DFT results

## Ti₂O₃(C₂O₄) (P2/m, #10)
r²SCAN+rVV10 results
formation energy: -2.3 eV/atom

## Zr₃CdC (Cmcm, #63)
r²SCAN+rVV10 results
formation energy: -0.5 eV/atom

## KN₃ (C2/m, #12)
r²SCAN+rVV10 results
formation energy: -0.2 eV/atom
expt.: KN3 (I4/mcm): formation enthalpy = -1.4 kJ/mol (298 K)

## Ca₂Cu₂Ga (Immm, #71)
r2SCAN meta-GGA results
formation energy: -0.3 eV/atom

## CuSe₃Br (Pmna, #53)
r²SCAN+rVV10 results
formation energy: -0.2 eV/atom

## PaH₂ (I4/mmm, #139)
r2SCAN meta-GGA results
formation energy: -0.3 eV/atom

## KC₈ (R3m, #160)
r²SCAN+rVV10 results
formation energy: 0.0 eV/atom
expt.: KC8 (Fddd): formation enthalpy = -32.5 kJ/mol (from graphite and excess metal)

## Cs₂SrCdBr₆ (I4/m, #87)
r²SCAN+rVV10 results
formation energy: -1.9 eV/atom